r²SCAN+U shifted to the HSE06 gap run on KCo(HCO2)3 [C2/c] finished: RI at 589 nm (vibration direction 37° from a) = 1.54, RI at 589 nm (42° from the c axis) = 1.63, real part of the refractive index for E ∥ b at 589 nm = 1.66
r²SCAN shifted to the HSE06 gap run on CsAcPdO3 [C2/m] finished: c-axis refractive index at 589 nm = 2.03, n(589 nm) for E ⊥ bc = 2.30, real part of the refractive index for E ∥ b at 589 nm = 2.41